Simulation summary

AgInS2 (Pmn2_1) by DFT-HSE06 -> formation enthalpy -0.48 eV per atom
CaPdCuGa2 (I-4m2) by DFT (LDA) (remark: doubtful: it relaxed to a cell whose proportions differ from the given one's by over 8%) -> formation enthalpy -0.53 eV per atom